First-principles data

r²SCAN+rVV10 gives one Ne atom in porous OSG low-k dielectric (SiCOH) with Si:CH3 = 3:2 (represented by Si27C18O45H54) (in the limiting constriction of one cell, whose centre lies 2.69 Å from the nearest atom of the undistorted network, shortest contact 2.71 Å for Ne···H) (remark: not checked against measurements; the glass is a bond-switching model; a lower path may be missing; the top is approximate, as no saddle converged) a permeation barrier (highest point on the lowest-barrier path through the glass, relative to the free gas) of -0.05 eV, a diffusion barrier (highest point on the lowest-barrier path through the glass, relative to the lowest-energy site) of 0.07 eV and a zero-point contribution to the permeation barrier of 0.00 eV.

rev-vdW-DF2 on r²SCAN+rVV10 geometries predicts that one Ar atom in amorphous-phase SiO2 (passing through a ring of 9 Si and 9 O at one periodic cell's bottleneck, centred 2.18 Å from the nearest atom of the undisturbed structure, closest contact 2.61 Å between Ar of the gas and O of the glass) (remark: not checked against measurements; a learned potential made the glass) has a permeation barrier (highest point on the lowest-barrier path through the glass, relative to the free gas) of 1.31 eV and a diffusion barrier (highest point on the lowest-barrier path through the glass, relative to the lowest-energy site) of 1.59 eV.

r²SCAN+rVV10 gives one H2 molecule in hydrogenated amorphous carbon (a-C:H) with 36% H (modelled as C96H54) (at one cell's bottleneck, in a ring of 23 C atoms, centred 1.64 Å from the nearest atom of the undisturbed glass, closest contact H to H 1.73 Å) (remark: this method missed its lab check on average over such films; the glass is a bond-switching model) a permeation barrier (highest point on the lowest-barrier path through the glass, relative to the free gas) of 0.72 eV, a diffusion barrier (highest point on the lowest-barrier path through the glass, relative to the lowest-energy site) of 0.77 eV and a zero-point contribution to the permeation barrier of 0.15 eV.

rev-vdW-DF2 on r²SCAN+rVV10 geometries predicts that one Ar atom in phosphosilicate glass (PSG) with P:Si = 1:8 (Si32P4O74 model) (at one supercell's bottleneck, ringed by 7 Si, 2 P and 9 O atoms and centred 1.83 Å from the nearest atom of the empty host, with a closest Ar–O contact of 2.58 Å) (remark: not checked against measurements; the glass is a bond-switching model) has a permeation barrier (highest point on the lowest-barrier path through the glass, relative to the free gas) of 1.37 eV and a diffusion barrier (highest point on the lowest-barrier path through the glass, relative to the lowest-energy site) of 1.58 eV.

r²SCAN on r²SCAN+rVV10 geometries gives one H2O molecule in non-crystalline SiC hydrogenated to 42 at.% H (cell formula Si40C44H60) (remark: not checked against measurements; the glass is a bond-switching model; in some cells a lower path may be missing, or what the saddle joins is unconfirmed, or the barrier is only a lower bound for its path) a median permeation barrier over 5 cells (highest point on the lowest-barrier path through the glass, relative to the free gas) of 1.17 eV and a 5-cell median of the bottleneck energy on the easiest diffusion path through the glass, relative to the most stable site of 1.46 eV.

PBE0-D3(BJ) on r²SCAN+rVV10 geometries predicts that one H2O molecule in a-SiCN:H with 21 at.% H (modeled as Si46N32C26H28) (remark: not checked against measurements; the glass is a bond-switching model; for the intact gas, which may also react with the glass; may be too low, as a cell with no path isn't counted; in some cells a lower path may be missing) has a median permeation barrier over 4 cells (highest point on the lowest-barrier path through the glass, relative to the free gas) of 0.88 eV and a 4-cell median of the bottleneck energy on the easiest diffusion path through the glass, relative to the most stable site of 1.56 eV.

r²SCAN on r²SCAN+rVV10 geometries gives one Cl2 molecule in a-SiOCN containing 11 at.% H (Si40O40N18C10H14 cell) (bottleneck in one cell, ring of 11 Si + 1 C + 3 N + 7 O, center 2.12 Å from the closest atom of the pristine glass, closest contact d(Cl–H) = 2.46 Å) (remark: not checked against measurements; the glass is a bond-switching model; for the intact gas, which may also react with the glass) a permeation barrier (highest point on the lowest-barrier path through the glass, relative to the free gas) of 0.71 eV and a diffusion barrier (highest point on the lowest-barrier path through the glass, relative to the lowest-energy site) of 1.01 eV.

r²SCAN+rVV10 predicts that one triplet O2 molecule in amorphous-phase Al2SiO5 (one simulation cell's bottleneck, Al4Si2O6 ring, centered 1.77 Å from the closest atom of the pristine glass, closest contact O···O = 2.41 Å) (remark: not checked against measurements; a learned potential made the glass; the search can miss sites where the gas takes an electron or reacts) has a permeation barrier (highest point on the lowest-barrier path through the glass, relative to the free gas) of 1.65 eV, a diffusion barrier (highest point on the lowest-barrier path through the glass, relative to the lowest-energy site) of 1.66 eV and a zero-point contribution to the permeation barrier of 0.06 eV.

r²SCAN on r²SCAN+rVV10 geometries predicts that one H2 molecule in borophosphosilicate glass with three B and two P to 14 Si (modelled as Si28B6P4O75) (at one cell's bottleneck, in a ring of 7 Si, 1 B, 3 P and 11 O atoms, centred 2.42 Å from the nearest atom of the undisturbed glass, closest contact H to O 2.25 Å) (remark: not checked against measurements; the glass is a bond-switching model) has a permeation barrier (highest point on the lowest-barrier path through the glass, relative to the free gas) of 0.21 eV and a diffusion barrier (highest point on the lowest-barrier path through the glass, relative to the lowest-energy site) of 0.28 eV.

r²SCAN+rVV10 gives one Kr atom in a-SiCN:H with 39 at.% H (modeled as Si36N22C28H54) (in the limiting constriction of one cell, whose centre lies 1.34 Å from the nearest atom of the undistorted network, shortest contact 2.40 Å for Kr···H) (remark: not checked against measurements; the glass is a bond-switching model) a permeation barrier (highest point on the lowest-barrier path through the glass, relative to the free gas) of 2.25 eV, a diffusion barrier (highest point on the lowest-barrier path through the glass, relative to the lowest-energy site) of 2.58 eV and a zero-point contribution to the permeation barrier of 0.02 eV.

PBE0-D3(BJ) on r²SCAN+rVV10 geometries predicts that one He atom in amorphous SiN:H containing 20 at.% hydrogen (modeled as Si44N62H26) (bottleneck site of one supercell, within a ring formed by 8 Si and 8 N atoms, centred 1.79 Å from the closest atom of the undistorted network, shortest contact He···H = 1.99 Å) (remark: not checked against measurements; the glass is a bond-switching model) has a permeation barrier (highest point on the lowest-barrier path through the glass, relative to the free gas) of 0.65 eV and a diffusion barrier (highest point on the lowest-barrier path through the glass, relative to the lowest-energy site) of 0.61 eV.